DFT results

Task: estimate the PBEsol+SOC result for NdBi2O4I [P4/mmm, #123].
Answer: average DOS within approximately ±0.4 eV of the Fermi level 0.620 states/eV per atom, largest atomic spin magnetic moment 2.760 μB and maximum magnitude of the site-projected orbital moment 1.836 μB

Q: What does DFT-r2SCAN give for Sr2PdCuAs2 [P-6m2, #187]?
A: The lattice parameter along the a axis is 4.263 Å, the c lattice constant is 8.801 Å, the crystal density is 5.936 g/cm^3, the mean nearest-neighbour distance is 2.739 Å and the shortest interatomic contact is 2.461 Å.

Q: What does DFT-HSE06 give for CdHgSSe (100) [Pmn2_1, #31] (8.5 Å thick film)?
A: The theoretical Eg^dir is 2.027 eV.

Q: What does optB86b-vdW give for Sc2MnCo2Al [C2/m, #12]?
A: The theoretical energy gap is 0.00 eV.